Formula; Symmetry; Case; Theory; Remark; Substitution energy E_sub [eV]
SrPd12; Immm; point defect Cd(Pd) (site 2 of 3), 1 out of 24; r²SCAN; -; -1.4
Pt2Zn3Ge2; P63/mmc; In substituting for Zn (9-fold site), 1 in 18; MACE-MPA-0 (machine-learned potential); doubtful; 0.8
SnHfSe3; P-1; Ta substituting for Hf, 1 in 6; HSE06; doubtful: it includes the strain energy of another functional's geometry; 2.7
Cu3Al; Pm-3n; point defect Ge(Al), 1 out of 8; PBEsol; -; 0.4
Ca3IrIn3Ge2; P31m; point defect As(Ge), 1 out of 6; PET-MAD-S 1.6 (machine-learned potential); -; -1.1
NiAu3; P4/mmm; point defect Ag(Au) (next to 12 Au), 1 out of 24; vdW-DF-C09; doubtful: it includes the strain energy of another functional's geometry; -0.1
Ga3AlPAs3; Pmm2; point defect Zn(Al), 1 out of 4; PET-MAD-S 1.6 (machine-learned potential); -; 0.8
Ba2BiNbO6; C2/c; point defect Sr(Ba) (site 2 of 2), 1 out of 8; PET-OMat-S+D3(BJ) (machine-learned potential); -; 0.0
ζ′-Au5Sn; -; point defect Sc(Sn), 1 out of 4; r²SCAN; doubtful; -2.5
Ba3Ca; C2/m; point defect Hf(Ca), 1 out of 8; MACE-MPA-0 (machine-learned potential); -; 2.7
Sb3Te2; R-3m; point defect I(Te), 1 out of 26; r²SCAN; -; -0.7
Fe2AlGe; Pm-3m; point defect As(Ge) (site 1 of 2), 1 out of 8; r²SCAN; -; 0.0